Compound & System & Method & Remark & Result \\
\hline
SiGe (F-43m) with Ga on 3.12% of the Ge sites (7.3×10²⁰ cm⁻³) & ordered alloy, periodic array of neutral dopants, at the undoped r2SCAN lattice, no spin-orbit coupling & LAK on r2SCAN geometries & not checked against measurements & dopant scattering potential for holes (rms matrix element times cell volume, between states 0.57 Å⁻¹ apart and 0.34 eV from the band edge) 62 eV Å³ \\
beryllium-doped P6₃mc GaN with 1.39% substitution on the gallium sublattice (6.1×10²⁰ dopant atoms/cm³) & neutral dopants in a periodic supercell, undoped r2SCAN lattice parameters, without SOC & r2SCAN & not checked against measurements & dopant scattering potential for holes (rms matrix element times cell volume, between states 0.40 Å⁻¹ apart and 0.08 eV from the band edge) 45 eV Å³ \\